Computed values

With MACE-MPA-0 (machine-learned potential), we obtain for a two-dimensional crystal of Ta2PdTe3Se3 a formation energy of -0.54 eV per atom.
With GGA-PBEsol, we obtain for Y2PtPdBi2 in R3m a formation energy of -1.03 eV per atom.